Computed values

NH₃(ads) on Rh(111) / rev-vdW-DF2 / shortest bond from adsorbate N to surface Rh: 2.14 Å / N-H bond length within the adsorbate: 1.02 Å